According to DFT (PBEsol), the band of the bend of OH bonded to Si (the 3rd highest in wavenumber of 3 such; 3 modes per cell) at the reacting site before the step Hf-O-H* + ZrCl4 → Hf-O-ZrCl3* + HCl (earlier: HfCl4 binds at O-H and loses Cl as HCl, then H2O replaces the grafted group's Cl with OH, releasing HCl (three times)) on α-cristobalite SiO₂(101) surface with 4.9 single silanol groups per nm² (1.6 nm² surface cell) (remark: not checked against measurements; less sure, as it couples to atoms that were held) has a per-cell infrared absorption intensity for light polarized normal to the surface of 110 km/mol.
At the r2SCAN+rVV10 level, the band of the symmetric C-H stretch of CH3 bonded to Si (3 modes per cell) at the reacting site after the step Si-H* + SiMe3(NMe2) → Si-SiMe3* + HNMe2 on dimerized Si(100) slab (2×1 reconstruction, one terminal H per dimer atom) (1.2 nm² surface cell) (remark: not checked against measurements; this method's intensities are noisy on Si and Ge, and weak ones by twofold or more; the product may have lower forms) shows a per-cell infrared absorption intensity for light polarized normal to the surface of 8.1 km/mol.
At the rev-vdW-DF2 level, the band of the bend of CH bonded to two C and Hf (mixed with the C-C stretch of CH bonded to two C and Hf; the highest in wavenumber of 5 such; 2 modes per cell) at the reacting site after the step N-H* + HfCp(NMe2)3 → N-Hf(C5H5)(NMe2)2* + HNMe2 on NH₂/NH-terminated β-Si₃N₄(0001) (6.0 NH₂ nm⁻², 6.0 NH nm⁻²) (1.5 nm² surface cell) (remark: not checked against measurements; the product may have lower forms) shows a per-cell infrared absorption intensity for light polarized normal to the surface of 0.8 km/mol.
At the r2SCAN+rVV10 level, the band of the O-H stretch of hydrogen-bonded OH bonded to two Al (the 3rd highest in wavenumber of 4 such; one mode per cell) at the reacting site before the step O-H* + O-MoF5* → (O)2MoF4* + HF (earlier: MoF6 binds at O-H and loses F as HF) on OH-terminated α-Al₂O₃(0001) with 15.3 bridging OH nm⁻² (1.4 nm² surface cell) (remark: not checked against measurements) shows a per-cell infrared absorption intensity for light polarized normal to the surface of 7.0 km/mol.
At the r2SCAN+rVV10 level, the band of the Ge-Si stretch of SiH2 bonded to Ge and Si (one mode per cell) at the reacting site after the step Si2H6(g) → Si2H5* + H* (at neighbouring atoms of two dimers in one row (bare Ge and bare Ge)) on clean (2 × 1) Ge(001) surface (2.6 nm² surface cell) (remark: not checked against measurements; this method's intensities are noisy on Si and Ge, and weak ones by twofold or more; the product may have lower forms) shows a per-cell infrared absorption intensity for light polarized normal to the surface of 0.3 km/mol.